DFT results

PBEsol predicts that the (100) surface of SrNbO3 (I4/mcm) (8.5 Å film) has a calculated E_gap of 0.00 eV. HSE06 gives the TiV2Cr(110) surface (P4/mmm) (film 6.2 angstroms in thickness) a calculated E_gap of 0.00 eV.